{"compound": "second transition state in the aqueous cleavage of the B-O bond of B(OH)2-OPO(OH)2 (a cluster model of borophosphosilicate glass) by water (helped by H3PO4)", "system": "3 further explicit waters, etchant at 1 mol/L, associative path; at this point: H transfer", "method": "ωB97M-V/SMD//B3LYP-D4", "B-O WBO (bond to leaving group)": 0.71, "intrinsic atomic orbital (IAO) charge on the B center [e]": 0.91, "q_IAO(leaving O) [e]": -0.87}
{"compound": "first intermediate in the aqueous cleavage of the B-O bond of B(OH)F-OSi(OH)3 (a cluster model of borosilicate glass) by water", "system": "3 further explicit waters, in pure water, associative path; at this point: adduct", "method": "ωB97M-V/SMD//B3LYP-D4", "B-O WBO (bond to leaving group)": 0.82, "intrinsic atomic orbital (IAO) charge on the B center [e]": 0.97, "q_IAO(leaving O) [e]": -0.90}
{"compound": "second transition state in the aqueous cleavage of the B-O bond of B(OH)2-OSi(OH)3 (a cluster model of borosilicate glass) by HF2⁻", "system": "3 further explicit waters, etchant at 1 mol/L, associative path; at this point: H transfer", "method": "ωB97M-V/SMD//B3LYP-D4", "B-O WBO (bond to leaving group)": 0.80, "intrinsic atomic orbital (IAO) charge on the B center [e]": 0.95, "q_IAO(leaving O) [e]": -0.91}
{"compound": "third transition state in the aqueous cleavage of the B-O bond of BF2-OSi(OH)3 (a cluster model of borosilicate glass) by F⁻", "system": "3 further explicit waters, etchant at 1 mol/L, associative path; at this point: B-F forms and B-O breaks", "method": "ωB97M-V/SMD//B3LYP-D4", "B-O WBO (bond to leaving group)": 0.08, "intrinsic atomic orbital (IAO) charge on the B center [e]": 1.10, "q_IAO(leaving O) [e]": -0.88, "B-F WBO (bond being formed)": 0.11}
{"compound": "second transition state in the aqueous cleavage of the B-O bond of B(OH)2-OSi(OH)3 (a cluster model of borosilicate glass) by water (helped by H2PO4⁻)", "system": "3 further explicit waters, etchant at 1 mol/L, associative path; at this point: H transfer", "method": "ωB97M-V/SMD//B3LYP-D4", "B-O WBO (bond to leaving group)": 0.81, "intrinsic atomic orbital (IAO) charge on the B center [e]": 0.89, "q_IAO(leaving O) [e]": -0.90}
{"compound": "the first transition state in the aqueous cleavage of the B-O bond of B(OH)2-OSi(OH)3 (a cluster model of borosilicate glass) by NH2O⁻", "system": "3 further explicit waters, etchant at 1 mol/L, associative path; at this point: B-O forms", "method": "ωB97M-V/SMD//B3LYP-D4", "B-O WBO (bond to leaving group)": 0.92, "intrinsic atomic orbital (IAO) charge on the B center [e]": 0.90, "q_IAO(leaving O) [e]": -0.89, "B-O WBO (bond being formed)": 0.21}
{"compound": "first transition state in the aqueous cleavage of the B-O bond of [B(OH)2F-OSiH3]⁻ (a cluster model of borosilicate glass) by acid hydrolysis with H3O⁺", "system": "3 further explicit waters, etchant at 1 mol/L, dissociative path; at this point: B-O breaks", "method": "ωB97M-V/SMD//B3LYP-D4", "B-O WBO (bond to leaving group)": 0.28, "intrinsic atomic orbital (IAO) charge on the B center [e]": 0.99, "q_IAO(leaving O) [e]": -0.83}
{"compound": "the second transition state in the aqueous cleavage of the B-O bond of BF2-OSi(OH)3 (a cluster model of borosilicate glass) by H3PO4", "system": "3 further explicit waters, etchant at 1 mol/L, associative path; at this point: 2 H transfers", "method": "ωB97M-V/SMD//B3LYP-D4", "B-O WBO (bond to leaving group)": 0.65, "intrinsic atomic orbital (IAO) charge on the B center [e]": 1.03, "q_IAO(leaving O) [e]": -0.81}